Simulation summary

We ran r2SCAN on r2SCAN+rVV10 geometries on a surface O atom (bonded to 2 Hf, and to C of the adsorbate; level with the adsorbate-free surface's top heavy atom) beside intact adsorbed acetylacetone (enol) on bare, unpassivated (1̄11) surface of the monoclinic polymorph of HfO₂ (coverage 0.76 per nm²) (remark: at best metastable, as a reacted form is lower) and found that its Bader charge of O (ground state) is -1.27 e and its Bader charge of O (with the core hole, counting its charge) is -0.75 e.
When a Ga–H defect pair (Ga_Al–Hᵢ) in α-Al₂O₃ (charge -1, atom: O with 3 Al at 1.83 to 1.94 Å and 1 Ga at 1.95 Å, 2.0 Å from the defect) is calculated with r2SCAN, the Bader charge of O (ground state) is -1.59 e and the change in the Bader charge of O (from the perfect crystal) is 0.09 e.
We ran r2SCAN on Sn on Mg's site in MgO (Fm-3m) (charge 0) and found that its Bader charge of O (mean over 6 atoms 2.3 Å from the defect's centre) is -1.61 e, its Bader charge of Mg (mean over 9 atoms 3.0 Å from the defect's centre) is 1.67 e and its Bader charge of Mg (mean over 6 atoms 4.3 Å from the defect's centre) is 1.66 e.
When an O atom (bonded to C and V; one of 3 alike) of gaseous triisopropoxooxovanadium (VO(OiPr)3) (isolated molecule) is calculated with r2SCAN on r2SCAN+rVV10 geometries, the Bader charge of O (ground state) is -1.07 e and the Bader charge of O (with the core hole, counting its charge) is -0.66 e.
When a surface O atom (bonded to Si, and to O of the adsorbate; 2.5 Å below the adsorbate-free surface's top heavy atom) beside adsorbed atomic O on α-cristobalite SiO2(101) with 4.9 F per nm² (coverage 0.61 per nm²) is calculated with r2SCAN on r2SCAN+rVV10 geometries (remark: a bond of the surface opens), the Bader charge of O (ground state) is -0.83 e.
When a vacancy–vacancy defect pair (VO–VO) in alpha-BeO (charge 0) is calculated with r2SCAN (remark: leaves out electrons in basins with no nucleus), the Bader charge of O (one atom 3.3 Å from the defect's centre) is -1.74 e, the Bader charge of O (one atom 3.4 Å from the defect's centre) is -1.74 e, the Bader charge of O (one atom 3.5 Å from the defect's centre) is -1.74 e and the Bader charge of O (mean over 4 atoms 3.9 Å from the defect's centre) is -1.74 e.
We ran r2SCAN on Au on Zn's site in wurtzite ZnO (P63mc) (charge -1, atom: O with 3 Zn at 1.92 to 2.00 Å and 1 Au at 2.06 Å, 2.1 Å from the defect) and found that its Bader charge of O (ground state) is -1.15 e and its change in the Bader charge of O (from the perfect crystal) is 0.12 e.
When a Si–O defect pair (Si_Hf–Oᵢ) in ordered Hf₀.₅Zr₀.₅O₂ (Pc) (polar orthorhombic phase, Hf and Zr in alternate (001) planes, charge 0) is calculated with r2SCAN, the Bader charge of O (one atom 0.9 Å from the defect's centre) is -0.80 e, the Bader charge of O (one atom 1.9 Å from the defect's centre) is -0.72 e, the Bader charge of O (one atom 2.0 Å from the defect's centre) is -1.42 e, the Bader charge of O (mean over 2 atoms 2.1 Å from the defect's centre) is -1.43 e, the Bader charge of O (one atom 2.2 Å from the defect's centre) is -1.45 e and the Bader charge of O (one atom 2.6 Å from the defect's centre) is -1.24 e.
When an O atom (bonded to C; 4.3 Å above the adsorbate-free surface's top heavy atom; one of 3 alike) of intact adsorbed W(CO)6 on p(2×2) asymmetric-dimer reconstruction of clean Si(100) (coverage 0.85 per nm²) is calculated with r2SCAN on r2SCAN+rVV10 geometries (remark: at best metastable, as a reacted form is lower), the Bader charge of O (ground state) is -1.13 e and the range of the initial-state O 1s shifts over the like atoms (highest less lowest) is 0.15 eV.
We ran r2SCAN on r2SCAN+rVV10 geometries on an O atom (bonded to C; O-C 1.14 Å; one of 2 alike) of intact adsorbed dicobalt hexacarbonyl tert-butylacetylene on bare Rh(111) slab (coverage 1.01 per nm²) (remark: at best metastable, as a reacted form is lower) and found that its Bader charge of O (ground state) is -1.13 e, its Bader charge of O (with the core hole, counting its charge) is -0.72 e and its adsorbate's gain of Bader electrons with the core hole (which overstates the charge transfer) is 0.90.
We ran r2SCAN on O diffusing interstitially in AlNi (Pm3̄m) (at the highest saddle for diffusion in three dimensions, O next to 3 Al and 2 Ni) and found that its Bader charge of O is -1.62 e and its Bader volume of O is 9.9 Å³.
When a Si–O defect pair (Si_Y–Oᵢ) in cubic O₃Y₂ (charge +1, on the Y site with 6 O at 2.25 to 2.33 Å, atom: O with 1 O at 1.47 Å, 1 Si at 1.75 Å and 2 Y at 2.62 to 2.82 Å, part of the defect) is calculated with r2SCAN, the Bader charge of O (ground state) is -0.88 e and the change in the Bader charge of O (from the perfect crystal) is 0.59 e.
We ran r2SCAN on an O atom (bonded to 1 Ti at 1.97 Å and 3 Hf at 2.10 to 2.82 Å; 3.1 Å from the defect's centre; 2.1 Å into the monoclinic HfO2(010) from the electrode's outer plane) at an N vacancy (in the electrode's outer plane) in a stack of monoclinic HfO2(010) between TiN(001) electrodes with 3.7 more O per nm² (remark: one small model of the interface) and found that its Bader charge of O (ground state) is -1.33 e and its gain of electrons on the atom with a core hole (in the bands within about 1 eV of the Fermi level) is -0.01.
When interstitial Zr (Zrᵢ) in baddeleyite (O₂Zr) (charge 0, atom: O with 4 Zr at 2.14 to 2.22 Å, 2.2 Å from the defect) is calculated with r2SCAN, the Bader charge of O (ground state) is -1.36 e and the change in the Bader charge of O (from the perfect crystal) is -0.06 e.
When a surface O atom (bonded to 3 Ti; 3.5 Å below the surface's top heavy atom) of hydroxylated anatase TiO2(001), with 4.7 terminal OH per nm² is calculated with r2SCAN on r2SCAN+rVV10 geometries (remark: the real surface's full reconstruction is left out), the Bader charge of O (ground state) is -1.19 e and the Bader charge of O (with the core hole, counting its charge) is -0.77 e.
We ran r2SCAN on a Si–O defect pair (Si_Ga–Oᵢ) in monoclinic Ga₂O₃ (charge -1, on the Ga site with 4 O at 1.84 to 1.87 Å) and found that its Bader charge of O (one atom 2.9 Å from the defect's centre) is -1.30 e, its Bader charge of Ga (one atom 3.0 Å from the defect's centre) is 1.99 e, its Bader charge of O (mean over 2 atoms 3.0 Å from the defect's centre) is -1.29 e, its Bader charge of O (one atom 3.5 Å from the defect's centre) is -1.30 e, its Bader charge of Ga (one atom 3.5 Å from the defect's centre) is 1.91 e and its Bader charge of Ga (one atom 3.7 Å from the defect's centre) is 1.99 e.
We ran r2SCAN on r2SCAN+rVV10 geometries on a surface O atom (bonded to Ga and In, and to Al of the adsorbate; 0.1 Å below the adsorbate-free surface's top heavy atom) beside intact adsorbed AlMe3 on bare a-InGaZnO₄ (coverage 0.86 per nm²) (remark: one small patch, and a learned potential made the glass; at best metastable, as a reacted form is lower) and found that its Bader charge of O (ground state) is -1.41 e and its Bader charge of O (with the core hole, counting its charge) is -0.84 e.
When O migration by the interstitial mechanism in Mo (Im-3m) (at the highest saddle for diffusion in three dimensions, O next to 4 Mo) is calculated with r2SCAN, the Bader charge of O is -1.23 e and the Bader volume of O is 7.8 Å³.
When an O atom (bonded to Mo) of gaseous tetrachlorooxomolybdenum (MoOCl4) (isolated molecule) is calculated with r2SCAN on r2SCAN+rVV10 geometries, the Bader charge of O (ground state) is -0.65 e and the Bader charge of O (with the core hole, counting its charge) is -0.44 e.
When a surface O atom (bonded to 3 Ir, and to W of the adsorbate; 0.1 Å above the adsorbate-free surface's top heavy atom) beside reacted W(CO)6 (split into C4O4W (on Ir and O) and 2 × CO (on Ir)) on Ir(111), with a quarter layer of O in fcc hollows (2×2) (coverage 0.98 per nm²) is calculated with r2SCAN on r2SCAN+rVV10 geometries (remark: other products may be lower), the Bader charge of O (ground state) is -0.92 e and the Bader charge of O (with the core hole, counting its charge) is -0.70 e.
We ran r2SCAN on r2SCAN+rVV10 geometries on an O atom (in O2; bonded to O, and to N of the surface) of reacted O3 (split into O (on Si) and O2 (on N and Si)) on clean β-Si₃N₄(0001) surface (coverage 0.67 per nm²) (remark: the surface is metastable, as it has a lower form; other products may be lower; less sure, as electrons probably drifted into a level that the hole pulls down) and found that its Bader charge of O (with the core hole, counting its charge) is -0.16 e and its adsorbate's gain of Bader electrons with the core hole (which overstates the charge transfer) is 0.87.
We ran r2SCAN on r2SCAN+rVV10 geometries on an O atom (in C4O4W; bonded to C, and to Ru of the surface; O-C 1.22 Å, O-surface Ru 2.27 Å) of reacted W(CO)6 (split into C4O4W (on Al and Ru) and 2 × CO (on Ru)) on pristine RuAl(110) (coverage 1.00 per nm²) (remark: other products may be lower) and found that its Bader charge of O (ground state) is -1.16 e, its Bader charge of O (with the core hole, counting its charge) is -0.76 e and its adsorbate's gain of Bader electrons with the core hole (which overstates the charge transfer) is 0.86.